DFT results

TiRhMnS4 in Cm, #8
functional: r2SCAN
one-dimensional r.m.s. amplitude of vibration of manganese atoms at 298 K: 0.100 Å
one-dimensional r.m.s. amplitude of vibration of rhodium atoms at 298 K: 0.079 Å
one-dimensional r.m.s. amplitude of vibration of titanium atoms at 298 K: 0.084 Å
one-dimensional r.m.s. amplitude of vibration of sulfur atoms at 298 K: 0.084 Å